Simulation summary

r2SCAN+rVV10 gives H2 adsorbed on a full inhibitor layer of butanethiol (bound by BuSH + OH* → C4H9S* + H2O; 3.3 per nm²) on amorphous HfO$_2$ with 6.7 OH per 100 Å² of surface (slab cell with a surface area of 1.19 nm²) (remark: one patch of a glass that a learned potential made) a shortest distance from the molecule's H to the surface's Hf of 3.21 Å and a net Bader charge of the adsorbed molecule of -0.01 e.